1. Mg2GeO4 (P4122), interstitial Cl: r²SCAN, against HSE06's band edges defect donor level below the conduction band edge 1.86 eV, acceptor level position above E_v 3.80 eV, depth of the defect's deepest level from the nearer band edge 1.86 eV
2. Sr3YAlNb4SiO14 (P2_1, No. 4), H interstitial defect (H_i): r²SCAN, against HSE06's band edges defect donor level below the conduction band edge 2.14 eV, acceptor level position above E_v 0.20 eV, depth of the defect's deepest level from the nearer band edge 0.20 eV, E_f(H_i⁺, E_F = E_VBM) 1.17 eV
3. triclinic CaGe2O5, Cl interstitial defect (Cl_i): r²SCAN, against HSE06's band edges defect donor level below the conduction band edge 2.20 eV, depth of the defect's deepest level from the nearer band edge 2.20 eV, acceptor level position above E_v 2.43 eV
4. WPN (P3m1, No. 156), H interstitial defect (H_i): r²SCAN, against HSE06's band edges defect donor level below the conduction band edge 0.16 eV, acceptor level position above E_v 0.90 eV, depth of the defect's deepest level from the nearer band edge 0.16 eV, E_f(H_i⁺, E_F = E_VBM) 1.91 eV